DFT results

formula & symmetry & theory & result \\
\hline
TaRu2Ag & I-4m2 & r2SCAN & density 13.42 g/cm³; mean distance to the nearest neighbour 2.728 Å; lattice constant a 3.858 Å; lattice constant c 8.160 Å; mean distance from the Ag site to its 12 nearest neighbours 2.781 Å \\
As$_4$Ba$_3$Ca$_2$ & C2/m & r2SCAN & density 4.441 g/cm³; mean distance to the nearest neighbour 2.924 Å; lattice constant a 17.44 Å; lattice constant b 4.934 Å; lattice constant c 7.282 Å; β of the conventional cell 109.1 ° \\
MgIn4GaO8 & R3m & r2SCAN & density 6.266 g/cm³; mean distance to the nearest neighbour 2.077 Å; lattice constant a 6.400 Å; lattice constant c 15.27 Å; mean distance from Ga to its 4 nearest neighbours 2.044 Å; mean distance from In to its 4 nearest neighbours 2.175 Å \\
Al$_3$CuLiNiY$_3$ & P-6 & r2SCAN & density 4.510 g/cm³; mean distance to the nearest neighbour 2.722 Å; lattice constant a 7.033 Å; lattice constant c 4.099 Å; mean distance from the Li site to its 9 nearest neighbours 2.946 Å \\
AuCu$_2$PSe$_4$ & I-42m & r2SCAN & density 6.448 g/cm³; mean distance to the nearest neighbour 2.350 Å; lattice constant a 5.710 Å; lattice constant c 10.60 Å; mean distance from the Au site to its 4 nearest neighbours 2.607 Å \\
K2CdBr2Cl2 & C2/m & HSE06 & density 3.183 g/cm³; mean distance to the nearest neighbour 2.841 Å; lattice constant a 14.69 Å; lattice constant b 4.184 Å; lattice constant c 8.302 Å; β of the conventional cell 120.5 ° \\
Ba$_2$CaCdSe$_4$ & P2/m & r2SCAN & density 5.107 g/cm³; mean distance to the nearest neighbour 3.036 Å; lattice constant a 7.619 Å; lattice constant b 4.398 Å; lattice constant c 7.676 Å; β of the conventional cell 110.1 ° \\
In2AlNAs2 & P3m1 & r2SCAN & density 5.288 g/cm³; mean distance to the nearest neighbour 2.326 Å; lattice constant a 3.945 Å; lattice constant c 9.799 Å; mean distance from the N site to its 4 nearest neighbours 2.299 Å \\